Calculated properties

Co₂IrO₄ [No. 12] was studied in r2SCAN+U, where its net magnetic moment μ equals 0.14 μ_B/atom.
KGaTe₂ [No. 122] was studied in r2SCANh, where its net magnetic moment μ equals 0.00 μ_B/atom.
Within r2SCAN+U, SrBiCoSbO6 [P-1] is found to have a net magnetic moment μ of 0.00 μ_B/atom.
Within r2SCAN meta-GGA, Ni₂BeSi₂ [No. 164] is found to have a net magnetic moment μ of 0.00 μ_B/atom.
Within r2SCAN+U, NbV2O6 [P21212] is found to have a net magnetic moment μ of 0.33 μ_B/atom.
Within r2SCAN+U, Na₂AgCr₂O₈ [No. 2] is found to have a net magnetic moment μ of 0.00 μ_B/atom.
Au₂RuSe₃ [No. 4] was studied in r2SCAN+rVV10, where its net magnetic moment μ equals 0.00 μ_B/atom.
Within r2SCAN meta-GGA, CrCoNiCuH₄ [No. 119] is found to have a net magnetic moment μ of 0.56 μ_B/atom.
Hf2V5Ni3 [R-3m] was studied in r2SCAN meta-GGA, where its net magnetic moment μ equals 0.00 μ_B/atom.
Within r2SCAN meta-GGA, BeGa₂SiN₄ [No. 82] is found to have a net magnetic moment μ of 0.00 μ_B/atom.
Within r2SCAN+rVV10, CuTi₂SbO₆ [No. 8] is found to have a net magnetic moment μ of 0.00 μ_B/atom.
Within r2SCAN+U, Cu₂Cd₃O₅ [No. 14] is found to have a net magnetic moment μ of 0.00 μ_B/atom.
MgPd₆Ga₈ [No. 148] was studied in r2SCAN meta-GGA, where its net magnetic moment μ equals 0.00 μ_B/atom.
CoGaNbO₆ [No. 5] was studied in r2SCAN+U (remark: the magnetic order is undecided), where its net magnetic moment μ equals 0.11 μ_B/atom.
Sr3C4Te [Immm] was studied in r2SCAN meta-GGA, where its net magnetic moment μ equals 0.00 μ_B/atom.
Within r2SCAN+rVV10, Bi2Sb2TeSe5 [Pm] is found to have a net magnetic moment μ of 0.00 μ_B/atom.
Within r2SCAN meta-GGA, Pt₂WO₅ [No. 8] (remark: the magnetic order is undecided) is found to have a net magnetic moment μ of 0.01 μ_B/atom.
SrGePN3 [R-3m] was studied in r2SCAN meta-GGA, where its net magnetic moment μ equals 0.00 μ_B/atom.
Tc₇SiO₂₄ [No. 221] was studied in r2SCAN meta-GGA, where its net magnetic moment μ equals 0.00 μ_B/atom.
Within r2SCAN meta-GGA, Mn₃Zn [No. 59] is found to have a net magnetic moment μ of 0.98 μ_B/atom.
TlCaF5 [C2/c] was studied in r2SCAN+rVV10, where its net magnetic moment μ equals 0.00 μ_B/atom.
GaS₂ [No. 60] was studied in r2SCAN+rVV10, where its net magnetic moment μ equals 0.00 μ_B/atom.
Within r2SCAN+rVV10, Bi2VTe5 [P4/mmm] is found to have a net magnetic moment μ of 0.37 μ_B/atom.
SrScCoRuAg [No. 11] was studied in r2SCAN meta-GGA (remark: the magnetic order is undecided), where its net magnetic moment μ equals 0.30 μ_B/atom.